Simulation summary

Ce1 Mo2 O8 (P-3m1) / r2SCAN+rVV10 / energy of formation: -2.50 eV per atom